{"formula": "CsO3", "sg": "No. 4", "xc": "DFT-PBEsol", "remark": "doubtful: it relaxed to a cell whose proportions differ from the given one's by over 8%", "E_f [eV per atom]": -0.65}
{"formula": "AgB", "sg": "No. 164", "xc": "DFT (LDA)", "remark": "doubtful: it includes the strain energy of another functional's geometry", "E_f [eV per atom]": 0.49}